First-principles data

| compound | space group | system | functional | remark | result |
|---|---|---|---|---|---|
| bare amorphous Al2O3 | - | ligand transfer O* + NbCl5 → O-NbCl4* + Cl*, which hands Cl to a top Al atom (originally bonded to 3 O), 1.11 nm² cell | ωB97M-V//r2SCAN+rVV10 | not checked against measurements; a halogen has also taken the site of a surface O; one patch of a glass that a learned potential made | ΔE (separated reactants → product, best site) -3.30 eV |
| niobium cluster (n = 2) on a bare monoclinic-phase HfO2(-111) substrate | - | most stable structure located, not reacted with the substrate | r2SCAN+rVV10 | this method missed its lab check; rests on an intact structure that is metastable against reacting with the surface | average adatom–adatom binding energy per atom of the cluster, isolated-adatom reference (positive = attractive) 1.25 eV; ΔE for detaching one adatom to infinite separation on the surface 2.51 eV |
| alpha-SnO | P4/nmm | N on O's site next to interstitial H, charge 0, C1 but nearly Cs symmetry, local vibrational mode: the 2nd highest of 4, a bend or wag of H across its bond to N | RPBE at r2SCAN's lattice | - | harmonic vibrational wavenumber 947 cm-1 |
| amorphous multicomponent oxide with In, Ga and Zn cations in a mole ratio of 1:3:2 | - | In atom (bonded to 5 O at 2.06 to 2.29 Å), quenched sample no. 6, free of defects | DFT (r2SCAN) | such values missed their lab check, which had only other elements; a learned potential made the glass; the sign means little, as η is near 1 | C_Q (e²qQ/h) of ¹¹⁵In 194 MHz; EFG asymmetry parameter η 0.96 |
| zinc-blende gallium arsenide | F-43m | substitutional tungsten on the gallium site (W_Ga), charge +1, spin 1, about Td symmetry, nucleus: Ga with 4 As at 2.45 to 2.46 Å, 8.01 Å from the atom with the most spin, mean of 12 alike | DD-PBE0 on HSE06 geometries | the isotropic part lacks core polarization | isotropic hyperfine parameter a(⁶⁹Ga) 2.57 MHz; b(⁶⁹Ga) (axial hf term, A∥ = a + 2b) 0.19 MHz |
| molybdenum disilicide | I4/mmm | decohesion at a (001) layer of palladium atoms substituting for molybdenum, C11b structure with 2.44 Pd atoms per nm² (equivalently 1 per 4 2D primitive cells), neutral cell, separation between planes 1.33 Å apart, both cleavage faces terminated by Si | RPBE on rescaled r2SCAN geometries | not checked against measurements | rigid ΔW_sep per Pd atom (doped minus pure crystal) -1.73 eV; maximum traction under rigid separation (estimated at the r2SCAN peak-traction opening) 28.5 GPa; relative change in maximum cleavage stress with respect to the pristine crystal, estimated at the separation where the r²SCAN traction peaks -11.4 % |
| elementary step SiH4* → SiH3* + H* on I-covered Mo(321) with 6.3 preadsorbed I atoms per nm² | - | surface cell area 1.11 nm² | RPBE//rev-vdW-DF2 | not checked against measurements; an adsorbed state may be short-lived; it may split as it lands | surface reaction energy ΔE, each adsorbate in its own cell -0.95 eV |
| gallium phosphide | F-43m | recoil event initiated on the phosphorus sublattice, primary knock-on atom with 4 bonds to Ga, given 15.7 eV of kinetic energy along [1 0.08 0.09], 55° from head-on with a bonded neighbor, aimed 1.4 Å wide of the Ga atom 4.3 Å ahead, one 144-atom simulation at 0 K | r2SCAN molecular dynamics | - | potential energy relative to the perfect crystal at 39.7 fs 11.39 eV; potential energy relative to the perfect crystal at 57.13 fs 11.14 eV; potential energy relative to the perfect crystal at 89.73 fs 12.25 eV; potential energy relative to the perfect crystal at 131.38 fs 11.99 eV; potential energy relative to the perfect crystal at 196.56 fs 11.26 eV; potential energy relative to the perfect crystal at 289.37 fs 10.95 eV |